Computed values

the reaction Hf(cyclo[CCHCHCHCH])(NH)Cl* → Hf(cyclo[CCHCHCHCH])Cl* + NH* on Hf/N-terminated HfN(100) by rev-vdW-DF2 (remark: this method missed its lab check) -> reaction barrier measured from the adsorbed reactant 2.14 eV
reaction Mo((CH3)3CN)2(N(CH3)2)* → Mo((CH3)3CN)(N(CH3)2)* + (CH3)3CN* on Si-terminated Mo5Si3(110) by r²SCAN+rVV10//rev-vdW-DF2 (remark: the same calculation in rev-vdW-DF2 missed its lab check) -> reaction barrier measured from the adsorbed reactant 0.05 eV